Simulation summary

CsMoF5 (C2/c) was studied in HSE06 hybrid DFT, where its calculated energy gap equals 2.79 eV. Within r²SCAN+rVV10, C30H24Cl2CuN4O2 (P-1) is found to have a calculated energy gap of 1.27 eV. C9H6Br2Cl2N4O2 (P-1) was studied in HSE06 hybrid DFT, where its calculated energy gap equals 1.67 eV. Within HSE06 hybrid DFT, ordered Sn0.5Ge0.5S (P2_1/m) is found to have a calculated energy gap of 1.15 eV. Within r²SCAN+rVV10, C3H6Br2Cu2N6 (P2_1/m) is found to have a calculated energy gap of 2.72 eV. Se2SiTe3Y6 (C2/m) was studied in HSE06 hybrid DFT, where its calculated energy gap equals 0.00 eV. Mg(H2PO2)2·6H2O (P42/nmc) was studied in r²SCAN+rVV10, where its calculated energy gap equals 6.08 eV. Within HSE06 hybrid DFT, FLa3O12Se4 (P6_3mc) is found to have a calculated energy gap of 5.66 eV. Within HSE06 hybrid DFT, Cr4F11O (P2) is found to have a calculated energy gap of 2.58 eV. Within r2SCAN meta-GGA, S2SnTi (P6_3/mmc) is found to have a calculated energy gap of 0.00 eV. Within HSE06 hybrid DFT, F6HfZn (Fm-3m) is found to have a calculated energy gap of 8.64 eV. AgBr6Li2Mn (P1) was studied in HSE06 hybrid DFT, where its calculated energy gap equals 0.00 eV. Within r2SCAN meta-GGA, ordered Zr1.5Ti0.5Ga (Cmmm) is found to have a calculated energy gap of 0.00 eV. Cl2F2InNa (P2/c) was studied in HSE06 hybrid DFT, where its calculated energy gap equals 4.97 eV. C18H22CuN4O6 (P-1) was studied in r²SCAN+rVV10, where its calculated energy gap equals 1.80 eV. B2NbTa2 (P4/mbm) was studied in r2SCAN meta-GGA, where its calculated energy gap equals 0.00 eV. Within HSE06 hybrid DFT, CaCeCl6Na (P-31c) is found to have a calculated energy gap of 4.85 eV. CoIr3 (I4/mmm) was studied in r2SCAN meta-GGA, where its calculated energy gap equals 0.00 eV. Within HSE06 hybrid DFT, AlPdScZn (F-43m) is found to have a calculated energy gap of 0.00 eV. BaGeSrZn (F-43m) was studied in HSE06 hybrid DFT, where its calculated energy gap equals 0.00 eV. Within HSE06 hybrid DFT, AgBaLaSTe2 (Cmcm) is found to have a calculated energy gap of 1.63 eV. Within HSE06 hybrid DFT, Zn4Mn5Te3O18 (C2/c) is found to have a calculated energy gap of 1.95 eV. BaBi2Sn2 (R-3m) was studied in HSE06 hybrid DFT, where its calculated energy gap equals 0.00 eV. Within HSE06 hybrid DFT, C22H22O4 (P-1) is found to have a calculated energy gap of 2.97 eV.